At the r2SCAN level, monoclinic PtBaI6 [No. 15] shows a shear modulus G of 6 GPa and a Young's modulus of 16 GPa.

According to r2SCAN, hexagonal Ru3YB2 [No. 191] has a ΔHf of -0.51 eV atom⁻¹.

According to r2SCAN, the (0 1 0) wolframite-type indium vanadate surface has an ionisation energy of 7.63 eV.

According to r2SCAN, monoclinic Al2MgSiN4 [No. 7] has an atomic volume of 10.5 Å3/atom.

According to r2SCAN+rVV10, tetragonal ordered CdTe0.2S0.8 [No. 82] has a ΔHf of -0.72 eV atom⁻¹.

At the r2SCAN level, orthorhombic ScPbNaO4 [No. 26] shows a shear modulus G of 56 GPa and a Young's modulus of 143 GPa.

According to r2SCAN, tetragonal CdCu4Pd15 [No. 123] has a net magnetic moment μ of 0.00 Bohr magnetons per atom.

According to r2SCAN, trigonal Cu2ScAs2 [No. 164] has a net magnetic moment μ of 0.00 Bohr magnetons per atom.

According to HSE06, tetragonal ZnBa2N2 [No. 139] has a computed Eg^dir of 1.34 eV and a computed Eg (with SOC) of 1.21 eV.

According to HSE06, orthorhombic ReGd3O7 [No. 63] has a computed Eg^dir of 1.66 eV.

At the r2SCAN level, the (1 0 0) cubic Zn3Ni2Si surface [No. 227] (spin polarisation off) shows a γ_surf of 1.49 J/m^2.

At the r2SCAN level, orthorhombic ordered Zr0.5Ti0.5Si [No. 31] shows a net magnetic moment μ of 0.00 Bohr magnetons per atom.